Calculated properties

With HSE, we obtain for LiHf$_2$N$_3$ (space group C2/m) a calculated minimum direct band gap of 1.92 eV and a calculated SOC-corrected band gap of 1.50 eV.
With HSE, we obtain for Li$_2$CuI$_3$ (space group Cmc2$_1$) a heat of formation of -1.0 eV per atom.